Simulation summary

RPBE-D3//r2SCAN+rVV10 predicts that AlMe2(OiPr) adsorbed on α-cristobalite SiO2(101) with 2.4 OSiMe3 and 2.4 OH per nm² (coverage 0.61 per nm², intact) (remark: not checked against measurements; distant slab atoms move, so it may depend on the cell's size; one of several forms of this termination; counts from the monomer, though the vapour can be largely dimers) has an adsorption energy (negative if bound) of -0.75 eV.
r2SCAN+rVV10 gives Pt(MeCp)Me3 adsorbed on Si(111), with one H on each top Si atom (coverage 0.87 per nm², intact) (remark: not checked against measurements) an adsorption energy (negative if bound) of -0.43 eV.
ωB97M-V//r2SCAN+rVV10 gives ZnEt2 adsorbed on bare monoclinic HfO2(001) (coverage 0.95 per nm², intact) (remark: not checked against measurements; the surface is metastable, as it has a lower form) an adsorption energy (negative if bound) of -1.97 eV.
RPBE-D3//r2SCAN+rVV10 gives SiF<sub>4</sub> adsorbate on a fluorinated α-Al<sub>2</sub>O<sub>3</sub>(0001) slab, 15.3 bridging F atoms/nm² (coverage 0.73 per nm², intact) (remark: not checked against measurements) an adsorption energy (negative if bound) of -0.21 eV.